First-principles data

compound; symmetry; case; theory; mean outward shift of the defect site's first shell of neighbours [Å]; largest shift of a host atom [Å]
Cu1 Ge1 In1 Se4; I-4; neutral antisite copper on the indium sublattice (CuIn), calculated in a cell of 35 atoms; DFT-r2SCAN; -0.213; 0.234